DFT results

compound, case, theory, remark, harmonic wavenumber [cm-1]
hydroxylated (101) face of α-cristobalite SiO2 with 4.9 OH nm⁻² present as single silanols, "band of the symmetric C-H stretch of CH2 bonded to C and O (the lower in wavenumber of 2 such; one mode per cell) at the reacting site after the step O-HfCl3* + glycol → O-HfCl2(OCH2CH2OH)* + HCl (earlier: HfCl4 binds at O-H and loses Cl as HCl), cell area 1.6 nm²", PBEsol, such values missed their lab check in r2SCAN+rVV10; another conformer than in r2SCAN+rVV10; the product may have lower forms, 2932